1. Ba2IrPd3Sb4 (#115): r²SCAN density 8.70 g/cm³
2. TbPtIn (P-62m): r²SCAN number of electrons in occupied 5d states per Tb atom 2.1, occupied Tb 5d band centre relative to EF -2.60 eV, number of electrons in occupied 5d states per Pt atom 9.0, occupied Pt 5d band centre relative to EF -3.39 eV, number of electrons in occupied 5s states per In atom 1.1, occupied In 5s band centre relative to EF -5.95 eV
3. FePd6Pt3 (P21/m): r²SCAN average Fe Bader charge 0.84 e, average Pd Bader charge -0.05 e, average Pt Bader charge -0.18 e
4. Tl3YBi2S6 (C2/m): r2SCAN+rVV10 enthalpy of formation -0.91 eV per atom